{"compound": "B20 MnSi", "space_group": "P213", "method": "DFT-r2SCAN", "total magnetic moment per atom [μB/atom]": 1.01, "measured": "saturation moment per atom 0.2 μB (B20, spontaneous moment per Mn; helimagnetic in zero field)"}
{"compound": "Mn3AuN", "space_group": "P-4m2", "method": "SevenNet-0 (machine-learned potential)", "remark": "doubtful", "mean atomic volume [Å³/atom]": 12.3}
{"compound": "CS2", "space_group": "Cmce", "method": "GW (G0W0@r²SCAN)", "theoretical energy band gap [eV]": 6.23}
{"compound": "TiZnMg2", "space_group": "P4/mmm", "method": "DFT-HSE06", "mean atomic volume [Å³/atom]": 18.0}
{"compound": "magnesium platinum phosphide Mg2Pt5P2", "space_group": "P4/mmm, tetragonal", "method": "r²SCAN+rVV10", "mean atomic volume [Å³/atom]": 15.3}
{"compound": "Cu4ZnCdGe2S2Se6", "space_group": "Cm, monoclinic", "system": "under 3 GPa pressure", "method": "CAM-B3LYP", "theoretical min. direct gap [eV]": 3.849}
{"compound": "intermetallic W4Ru3Al", "space_group": "Pmmm, orthorhombic", "method": "rMS-RPBEl", "DOS within ~0.2 eV of EF [states/eV per atom]": 1.096}
{"compound": "magnesium manganese bromide MgMnBr6", "space_group": "P312, trigonal", "method": "DFT-HSE06", "total magnetic moment per atom [μB/atom]": 0.38}